Computed values

With HSE06, we obtain for a Li_Ga center in ZrTiZnGa in #119 (Li doping level: 12.5%) a D(E) averaged from about 0.4 eV below to about 0.4 eV above EF of 0.603 states/eV per atom. With MACE-MPA-0 (machine-learned potential), we obtain for SrRh₂As₂ in #14 a min. optical phonon freq. at Γ (imag. as negative) of 23.42 cm-1. With PET-OMat-S (machine-learned potential), we obtain for a Vac_N⁰ center (next to 4 Al) in ordered Ga₀.₅Al₁.₅NAs in #156 (relative to the pure elements, supercell of 32 atoms) a defect formation energy of 2.92 eV. With optB86b-vdW, we obtain for a Br_Se center in RbNa₂TaSe₄ in #121 (site fraction 1/16) (remark: doubtful: the moment doesn't fit the electron count, so bands are partly filled on this k-mesh) a theoretical widest DOS gap near the Fermi level EF of 1.935 eV and a theoretical E_LUMO − E_HOMO of 0.000 eV. With PET-OMAD-S (machine-learned potential), we obtain for Al₂WO₆ in #162 a K0 of 250 GPa. With MS-B86bl, we obtain for Sr₂In₄O₇N in #1 (two widely spaced dopants) a theoretical widest DOS gap near the Fermi level EF of 0.915 eV and a theoretical E_LUMO − E_HOMO of 0.915 eV. Calculations on an In_Sn center in Ba₃LaSn₂O₉ in #164 (site fraction 1/4) with GGA-PBEsol yield a D(E) averaged from about 0.4 eV below to about 0.4 eV above EF of 0.673 states/eV per atom. With GGA-PBEsol, we obtain for Sc₄CS₃ (100) in #139 (5.0-Å-thick slab) a surface energy γ of 0.70 J m-2.